Y2HfZrRh12 (I4/mmm)
functional: r²SCAN
density ρ: 11.14 g cm⁻³
mean distance to the closest neighbouring atom: 2.749 Å
cell length a: 7.970 Å
c: 7.896 Å
avg. NN distance at the Y site (12 neighbors): 2.846 Å

orthorhombic Y₅PAs₄ (No. 71)
functional: GGA-PBEsol
V/N: 23 Å³ per atom

orthorhombic Cu₂HgSiO₄ (No. 31), ε_[010] = -2.25%, uniaxial
functional: r²SCAN
computed electronic band gap: 0.0 eV

orthorhombic VFeRhPt (No. 47)
functional: PBEsol+DMFT
largest persistent d-electron local moment in the paramagnet: 1.272 Bohr magnetons
highest instantaneous on-site magnetic moment of the d electrons: 2.185 Bohr magnetons
mass enhancement m*/m: 2.156

trigonal Ti₃S₃Se₂Te (No. 156)
functional: MS1
density of electronic states g(E) within roughly 0.2 eV on either side of the Fermi level: 0.284 states/eV per atom

FeIr3 (Pm-3m), -0.8% uniaxial strain along [001]
functional: LDA
magnetic moment per atom: 0.0 μB/atom

trigonal Cd₂Mg₄S₅Se (No. 156)
functional: MS0
m_h* (harmonic average over directions): 0.498 m_0

Cs₂NaScCl₆ double perovskite, biaxial ε_∥ = +2%, (001) plane
functional: LDA
strain energy: 3.728 meV per atom
average in-plane normal stress (+ tensile, − compressive): 1.146 GPa

tetragonal Mn₂Ni₂PdCu (No. 139), ordered, space group I4/mmm, 56% unlike pairs
functional: r²SCAN
V/N: 13 Å³ per atom

Mo2SSe3 (Pmn21)
functional: PBEsol+DMFT
largest persistent d-electron local moment in the paramagnet: 0.000 Bohr magnetons
highest instantaneous on-site magnetic moment of the d electrons: 1.732 Bohr magnetons
mass enhancement m*/m: 1.060

cubic TiCo₇ (No. 225)
functional: GGA-PBEsol
formation enthalpy: -0.1 eV atom⁻¹

orthorhombic VIrCoNi (No. 47)
functional: LDA
M_orb for the most magnetic atomic species: 0.040 Bohr magnetons
polycrystalline Poisson's ratio ν (Hill average): 0.271
longitudinal wave speed c_L in a polycrystal: 6.309 km s⁻¹
transverse elastic wave velocity in the polycrystal: 3.534 km s⁻¹
θ_D from the mean sound velocity: 520.0 K

hexagonal Hf₆NiAs₂ (No. 189)
functional: SevenNet-l3i5 (machine-learned potential)
remark: without LO-TO splitting
maximum zone-center phonon frequency (no LO-TO splitting): 221 cm⁻¹

tetragonal Ti₂Co₂Cu₂GaAl (No. 115)
functional: r²SCAN
cell length a: 4.152 Å
c: 5.885 Å
density ρ: 7.159 g cm⁻³
mean distance to the closest neighbouring atom: 2.539 Å

monoclinic AgHfNbC (No. 10)
functional: r²SCAN+SOC
computed electronic band gap: 0.0 eV

tetragonal CaZr₂Pt₃ (No. 123)
functional: GGA-PBEsol
computed electronic band gap: 0.0 eV

triclinic C₂H₁₈CdN₂O₁₂S₂ (No. 2)
functional: optB86b-vdW
computed electronic band gap: 4.8 eV

cubic ReNiSn (No. 216), in the unit cell of MnNiSn
functional: PET-OMat-S (machine-learned potential)
longitudinal wave speed c_L in a polycrystal: 4.259 km s⁻¹
transverse elastic wave velocity in the polycrystal: 1.911 km s⁻¹
θ_D from the mean sound velocity: 249.5 K

monoclinic Cr₂MoTe₆ (No. 12), in the unit cell of V₂MoTe₆
functional: r²SCAN+rVV10
remark: doubtful
magnetic moment per atom: 0.4 μB/atom

monoclinic AlGaS₂ (No. 8), in the unit cell of AlGaSe₂
functional: LDA
computed electronic band gap: 1.2 eV

LaCoNiAs2 (P4/nmm)
functional: MACE-MPA-0 (machine-learned potential)
K_0: 117 GPa

Sr4Li3AgTe4F4 (I-42m), -2% uniaxial strain along [110]
functional: MACE-MPA-0 (machine-learned potential)
V/N: 23 Å³ per atom

Ag3NbSe2Te2 (Fmm2)
functional: HSE
computed smallest valence-to-conduction band gap at the same k-point: 1.407 eV

hexagonal RuGe (No. 194), starting from the NiAs-type structure
functional: MN15-L
remark: doubtful
avg. Fermi velocity v_F: 2.134 10⁵ m/s

LaNiO6Br (P312), spins 120° spiral
functional: revPBE0
magnetic moment per atom: 0.0 μB/atom

rhombohedral Tl₆WO₁₂ (No. 148), +6.75% shear, axes [112̄0] and [0001]
functional: GLLB-SC
computed smallest valence-to-conduction band gap at the same k-point: 1.104 eV

KBiNb2O6 (I-42m)
functional: vdW-DF-C09
formation enthalpy: -2.4 eV atom⁻¹

V2SnO6 (C2/c)
functional: r²SCAN
formation enthalpy: -2.3 eV atom⁻¹

K2NiF4-type Ba₂ZrO₄, ε_[001] = +3%, uniaxial
functional: r²SCAN
optical transition energy (median): 8.698 eV
strain energy: 6.674 meV per atom
uniaxial stress (tension positive): 4.266 GPa

orthorhombic CTe₂ (No. 60)
functional: LDA
computed smallest valence-to-conduction band gap at the same k-point: 0.950 eV

tetragonal Fe₄Pt₆CoNi (No. 123), at a pressure of 2 GPa
functional: GGA-PBEsol
computed electronic band gap: 0.0 eV

PbPtO3 (Cmcm)
functional: LMBJ
m_h* (harmonic average over directions): 0.936 m_0